Simulation summary

According to LAK, a neutral Ti vacancy defect (next to 4 C and 2 N) in Ti₂CN in P4/mmm (supercell of 32 atoms) has a density of states within about 0.4 eV of the Fermi energy of 0.247 states/eV per atom.